Sn_Si at the Σ11 (113)[1-10] symmetric tilt grain boundary in CaF2-type CoSi2, substitutional at a Si site 1.4 Å from the GB plane, one solute per 0.94 nm² by r2SCAN (remark: not checked against measurements) → segregation energy from a substitutional site in bulk CoSi2 (negative if bound) -0.94 eV
Co on an interfacial Si site (coincidence interface, Si-terminated CoSi2(111) / Ta-terminated WC-type TaN(0001)), 7:12 surface-cell coincidence at 10.9° rotation, TaN strained by -2.2% and -2.2%, one antisite atom per 0.86 nm² by r2SCAN (remark: not checked against measurements; an idealized interface, with no sites tried inside the TaN; the antisite atom relaxes over 1 Å off that site) → segregation energy from a substitutional site in bulk CoSi2 (negative if bound) (most stable site) -0.34 eV